transition-state theory on r2SCAN+rVV10 predicts that the reaction HfCl4 → HfCl3* + Cl* at a full inhibitor layer of phenylphosphonic acid (bound by PhPO3H2 + OH* → PC6H5O3* + H* + H2O; 3.3 per nm²), less one molecule per cell, on OH-terminated amorphous HfO2 (6.7 OH nm⁻²) (surface cell area 1.19 nm², p = 10 Pa) (remark: not checked against measurements; in the adsorbed product the ligand only bridges to the surface; one patch of a glass that a learned potential made; the product can fall back, so it assumes a further step that takes 1 s; with estimated vibrations) has a log10 of the net rate per site in s⁻¹ at 150 °C, ignoring competing reactions of -6.2, a log10 of the net rate per site in s⁻¹ at 250 °C, ignoring competing reactions of -5.0 and a log10 of the net rate per site in s⁻¹ at 350 °C, ignoring competing reactions of -5.7.